DFT-PBEsol gives Ga2AlAsP4 in Amm2 a bulk modulus B0 of 49 GPa.
MACE-MPA-0 (machine-learned potential) gives Pd2PtSn in P4/mmm a bulk modulus B0 of 164 GPa.
hybrid DFT (HSE06) gives La2Zn2GeSn in P-6m2 a bulk modulus B0 of 69 GPa.
PET-OMat-S (machine-learned potential) gives Ga5PAs2Sb2 in Imm2 a bulk modulus B0 of 54 GPa.
HSE12s predicts that SrSnNb2O8 in C2/m has a bulk modulus B0 of 55 GPa.
DFT-PBEsol predicts that BaHfS3 (barium hafnium sulfide) in C2/m has a bulk modulus B0 of 45 GPa.
DFT-PBEsol gives Cd4HgSSeTe3 in Cm a bulk modulus B0 of 46 GPa.
rVV10 predicts that Ca2PbI6 in C2/m has a bulk modulus B0 of 16 GPa.
MACE-MPA-0 (machine-learned potential) gives Ti2GaC in R3m a bulk modulus B0 of 140 GPa.
HSEsol predicts that Fe2Co3Si in P-3m1 has a bulk modulus B0 of 226 GPa.
DFT-PBEsol gives LuTi2Al2Ga2 in Imm2 a bulk modulus B0 of 105 GPa.
MACE-MPA-0 (machine-learned potential) gives Pt2Al in Cmc2_1 a bulk modulus B0 of 179 GPa.